Calculations on the elementary step Cp2ScCl_ads + AlI<sub>2</sub>_ads → Cp2Sc_ads + AlClI<sub>2</sub>_ads on the Al/Sc-terminated (111) facet of Al<sub>3</sub>Sc with rev-vdW-DF2 (remark: this method puts whole depositions too far uphill) yield a ΔE of reaction with adsorbates at infinite separation of -0.01 eV. Calculations on the ligand transfer F* + SiBr4 → Br* + SiFBr3, which hands Br to the added Al atom (originally bonded to 5 F) on α-AlF<sub>3</sub>(01-12) carrying one AlF<sub>3</sub> adspecies (1.92 nm² surface cell) with HSE06-D3(BJ)//r2SCAN+rVV10 (remark: not checked against measurements; the product has a lower form) yield an overall reaction energy, separated reactants to separated products of 0.17 eV and an energy of the desorbed gaseous product relative to its adsorbed state of 0.64 eV. Calculations on the reaction AlHCl* → AlH* + Cl* on Al/Ni-terminated NiAl(110) with r2SCAN+rVV10//rev-vdW-DF2 (remark: this method puts whole depositions too far uphill) yield a ΔE of reaction with adsorbates at infinite separation of 0.65 eV. With RPBE//r2SCAN+rVV10, we obtain for the ligand transfer O* + NbF5 → O-NbF4* + F*, which hands F to a top Al atom (originally bonded to 3 O) on amorphous Al<sub>2</sub>O<sub>3</sub> at zero adsorbate coverage (1.11 nm² surface cell) (remark: not checked against measurements; one patch of a glass that a learned potential made) an E(product) − E(separated reactants) of -1.32 eV and an E<sub>rxn</sub> at the lowest-energy site found, separated reactants → product of -1.95 eV. With RPBE//r2SCAN+rVV10, we obtain for the reaction O-H* + (O)2Zr(NMe2)2* → (O)3Zr(NMe2)* + HNMe2 (later ligand exchange; following O-H* + Zr(NMe2)4 → O-Zr(NMe2)3* + HNMe2 and then O-H* + O-Zr(NMe2)3* → (O)2Zr(NMe2)2* + HNMe2; the grafted Zr is bonded to four O of the surface) on hydroxylated monoclinic ZrO<sub>2</sub>(-111) surface with a bridging OH density of 4.5 nm⁻² (1.33 nm² surface cell) (remark: not checked against measurements; may be largely strain; the initial surface has a lower form) an energy of reaction to the separated products of 0.57 eV and a reaction energy to the adsorbed products, before desorption of -0.34 eV. Calculations on the loss of one Cl atom from adsorbed SiH<sub>3</sub>Cl to the Mo(111) surface, leaving SiH<sub>3</sub>* and Cl* with rev-vdW-DF2 (remark: not checked against measurements) yield a ΔE of reaction with adsorbates at infinite separation of -2.05 eV. Calculations on the reaction Ta(CH3O)2* + H* → Ta(CH3O)* + CH3OH* on Si-terminated TaSi2(10-12) with rev-vdW-DF2 (remark: this method puts whole depositions too far uphill) yield a ΔE of reaction with adsorbates at infinite separation of 0.99 eV. Calculations on the loss of one H atom from adsorbed CH<sub>2</sub>NC to the Rh(111) surface, leaving CHNC* and H* with RPBE//rev-vdW-DF2 (remark: not checked against measurements) yield a ΔE of reaction with adsorbates at infinite separation of 0.54 eV. Calculations on the loss of one H atom from adsorbed AlH<sub>3</sub>F to the Ru(0001) surface, leaving AlH<sub>2</sub>F* and H* with rev-vdW-DF2 (remark: this method puts whole depositions too far uphill) yield a ΔE of reaction with adsorbates at infinite separation of 0.00 eV. With optB88-vdW//r2SCAN+rVV10, we obtain for the reaction O-H* + HfCp2Cl2 → O-Hf(C5H5)2Cl* + HCl (HfCp2Cl2 = dichlorobis(cyclopentadienyl)hafnium) on OH-terminated a-MoO<sub>3</sub> (4.1 OH/nm²) as a model for molybdenum native oxide (1.46 nm² supercell) (remark: not checked against measurements; one patch of a glass that a learned potential made) an overall reaction energy, separated reactants to separated products of -0.80 eV. With r2SCAN+rVV10//rev-vdW-DF2, we obtain for the reaction Al(N(CH3)2)3F* → Al(N(CH3)2)2F* + N(CH3)2* on Al-terminated RuAl(100) (remark: this method puts whole depositions too far uphill) a ΔE of reaction with adsorbates at infinite separation of -0.33 eV. Calculations on the reaction O-H* + Ru(dmpd)2 → O-Ru(dmpd)* + Hdmpd (Ru(dmpd)2 = bis(2,4-dimethylpentadienyl)ruthenium) at a full inhibitor layer of acetic acid (bound by AcOH + OH* → C2H3O2* + H2O; 3.4 per nm²) on amorphous SiO<sub>2</sub> surface bearing 4.1 OH groups per nm² (1.45 nm² supercell) with HSE06-D3(BJ)//r2SCAN+rVV10 (remark: not checked against measurements; one patch of a glass that a learned potential made; the slab has a lower form) yield a ΔE<sub>r</sub> for forming the adsorbed products from the non-interacting reactants of 0.42 eV and an overall reaction energy, separated reactants to separated products of 0.59 eV. With optB88-vdW//r2SCAN+rVV10, we obtain for the reaction Cl* + SiHCl3 → H* + SiCl4 on (2×1)-reconstructed Si<sub>0.5</sub>Ge<sub>0.5</sub>(100) with each dimer atom capped by one Cl (1.22 nm² supercell) (remark: not checked against measurements; one random arrangement of the alloy) a ΔE<sub>r</sub> for forming the adsorbed products from the non-interacting reactants of -0.54 eV, an overall reaction energy, separated reactants to separated products of -0.09 eV and an energy cost of desorbing the volatile by-product of 0.45 eV. Calculations on the surface reaction NH<sub>3</sub>(ads) + F(ads) → NH<sub>2</sub>(ads) + HF(ads) on the Si-terminated (011) surface of MnP-type RhSi (lattice parameters b < a < c) with optB88-vdW//rev-vdW-DF2 (remark: not checked against measurements) yield a ΔE of reaction with adsorbates at infinite separation of 1.55 eV. Calculations on the reaction [C4H9S]* + HfCpCl3 → Cl* + [C4H9S]Hf(C5H5)Cl2 (HfCpCl3 = trichloro(cyclopentadienyl)hafnium) at a full inhibitor layer of butanethiol (bound by BuSH → C4H9S* + ½ H2; 6.1 per nm²), less one molecule per cell, on pristine Cu(111) (1.48 nm² supercell) with rev-vdW-DF2//r2SCAN+rVV10 (remark: not checked against measurements) yield an overall reaction energy, separated reactants to separated products of 0.59 eV. With optB88-vdW//r2SCAN+rVV10, we obtain for the reaction MeSO3H → CH3O3S* + H* (by C-H scission; MeSO3H = methanesulfonic acid) on pristine W(110) (1.13 nm² supercell) (remark: not checked against measurements) a ΔE<sub>rxn</sub> (separated reactants → adsorbed products, surface annealed) of -1.82 eV.